[HSE06+D3(BJ)] C10H4N2S2 (P-1): calculated band gap E_g = 2.5 eV